Relaxed structures from a DFT study of a free-standing 1.18 nm diameter [0001] nanowire of MoP (P-6m2); 24 atoms per repeat

They can include metastable forms, forms that only their symmetry keeps from distorting, and reference structures, such as a clean host or a free molecule. Many lattices were held, and may come from another functional.

A wire (12 Mo and 12 P atoms), relaxed in r2SCAN:
24
Lattice="3.1801 0 0 0 20.9 0 0 -10.45 18.0999" pbc="T F F"
Mo 0 3.615 4.624
Mo 0 6.828 4.588
P 1.59 5.236 5.243
P 1.59 1.948 5.302
P 1.59 8.47 5.309
Mo 0 5.227 7.117
Mo 0 2.035 7.214
Mo 0 8.409 7.212
P 1.59 0.366 8.132
P 1.59 3.639 8.123
P 1.59 6.811 8.134
P 1.59 10.087 8.11
Mo 0 0.587 9.914
Mo 0 9.891 9.893
Mo 0 3.574 10.003
Mo 0 6.9 10.014
P 1.59 1.961 10.934
P 1.59 5.234 10.887
P 1.59 8.527 10.944
Mo 0 2.157 12.634
Mo 0 5.22 12.731
Mo 0 8.253 12.657
P 1.59 3.591 13.717
P 1.59 6.833 13.762
